Computed values

- WC-type NbN (P-6m2, no. 187), applied [11-20]–[0001] shear of +3.6%: optB88-vdW lowest zone-centre optic mode frequency (negative when imaginary) 460.3 cm⁻¹
- BaAu2Ga2 (I4/mmm), +2.25% uniaxial strain along [001]: PET-OMat-S (machine-learned potential) lowest zone-centre optic mode frequency (negative when imaginary) 51.01 cm⁻¹